## AlTlH₄ (I4/mcm, No. 140), +1.5% (001) biaxial strain
DFT-PBE results
calculated minimum direct band gap: 0.148 eV

## ordered CoSi₀.₂₅Ge₀.₇₅ (R3, No. 146), +1% (0001) biaxial strain
DFT-PBEsol results
average volume per atom: 11.8 Å³ per atom